TiN (100), bare, tris(cyclopentadienyl)lanthanum adsorbed on a full inhibitor layer of aniline (bound by aniline → C6H6N* + ½ H2; 4.5 per nm²), less one molecule per cell,, 1.78 nm² cell by r2SCAN+rVV10 → shortest La–C distance between the molecule and an inhibitor (La in the molecule, C in the inhibitor) 3.46 Å, height of the precursor La atom above the topmost heavy atom of the undisturbed layer 1.9 Å, net Bader charge of the adsorbed molecule -0.03 e